Computed values

Calculations on the reaction O-[C3H9Si]* + MoO2Cl2 → O-MoO2Cl* + [C3H9Si]Cl at a full inhibitor layer of (dimethylamino)trimethylsilane (bound by SiMe3(NMe2) + H* → SiC3H9* + C2H7N; 3.1 per nm²) on OH-terminated monoclinic HfO2(-111) (2.3 terminal and 2.3 bridging OH nm⁻²) (1.31 nm² surface unit cell, gas-phase pressure of 10 Pa) with transition-state theory on HSE06-D3(BJ)//r2SCAN+rVV10 (remark: not checked against measurements; an unconfirmed saddle; with estimated vibrations) yield a log10 of net reaction events per site per second at 250 °C, disregarding competing reactions of -5.9, a log10 of net reaction events per site per second at 400 °C, disregarding competing reactions of -5.0 and a log10 of net reaction events per site per second at 550 °C, disregarding competing reactions of -4.3. With transition-state theory on ωB97M-V//r2SCAN+rVV10, we obtain for the reaction Ru(tmm)(CO)3 → Ru(tmm)(CO)2* + CO (Ru(tmm)(CO)3 = tricarbonyl(trimethylenemethane)ruthenium) at a full inhibitor layer of (dimethylamino)trimethylsilane (bound by SiMe3(NMe2) + H* → SiC3H9* + C2H7N; 2.5 per nm²) on α-cristobalite SiO2(101) surface with a single-silanol density of 4.9 nm⁻² (1.63 nm² surface unit cell, gas-phase pressure of 10 Pa) (remark: not checked against measurements; with estimated vibrations) a log10 of net reaction events per site per second at 150 °C, disregarding competing reactions of -23.0, a log10 of net reaction events per site per second at 250 °C, disregarding competing reactions of -18.6 and a log10 of net reaction events per site per second at 350 °C, disregarding competing reactions of -15.6. With transition-state theory on optB88-vdW//r2SCAN+rVV10, we obtain for the reaction Mo(C6H6)2 → C12H11Mo* + H* (by C-H scission) at a full inhibitor layer of butanethiol (bound by BuSH → C4H9S* + ½ H2; 6.1 per nm²) on bare W(110) surface (1.48 nm² surface unit cell, gas-phase pressure of 10 Pa) (remark: not checked against measurements; a structure isn't fully relaxed; from a constrained structure, not a true saddle; the final products' energy is unknown; the inhibitors move aside, over an unknown barrier; with estimated vibrations) a log10 of net reaction events per site per second at 150 °C, disregarding competing reactions of -71.8, a log10 of net reaction events per site per second at 250 °C, disregarding competing reactions of -58.3 and a log10 of net reaction events per site per second at 350 °C, disregarding competing reactions of -49.0.